Computed values

DFT-PBEsol run on ordered Ba1.5Sr0.5Si3 (Amm2) finished: calculated band gap = 0.00 eV
sX-LDA run on (11-20)-oriented ordered LiBa0.5Ca0.5P surface (P-3m1), 6.6-Å-thick slab finished: calculated band gap = 1.01 eV
rev-vdW-DF2 run on (100)-oriented NbTa2TiC4 surface (I-4m2), 4.4-Å-thick slab finished: calculated band gap = 0.00 eV
HLE16 run on (110)-oriented HfBaSe3 surface (Cmcm), 10.0-Å-thick slab finished: calculated band gap = 1.62 eV
DFT-HSE06 run on Rb2Cd2SSe2 (C2/m), (110) surface, 8.1 Å film finished: calculated band gap = 2.71 eV
DFT-HSE06 run on (11-20)-oriented SnAlMn4C2 surface (P-6m2), 5.9-Å-thick slab (remark: not the ground state) finished: calculated band gap = 0.00 eV
DFT-HSE06 run on Nb2CdO6 (Amm2) finished: calculated band gap = 4.66 eV
DFT-HSE06 run on (10-10)-oriented GaSc3O surface (P63/mmc), 5.3-Å-thick slab finished: calculated band gap = 0.00 eV
DFT-PBEsol run on C49 TiSi2 (Cmcm), (110) surface, 6.8 Å film finished: calculated band gap = 0.00 eV [lab value: bulk TiSi2 (C49, Cmcm): band gap 0 eV (metallic, no gap)]
HISS run on ordered W0.5Mo0.5S0.5Se1.5 (P2/m), sheet, 1-layer finished: calculated band gap = 2.11 eV
DFT-HSE06 run on SnGe2 (I-4m2), (100) surface, 6.3 Å film, hydrogen-capped finished: calculated band gap = 1.36 eV
DFT-HSE06 run on GaSc2BN4 (P1) (remark: doubtful: a reported test of magnetic order or of stability may not show what is said of it) finished: calculated band gap = 2.90 eV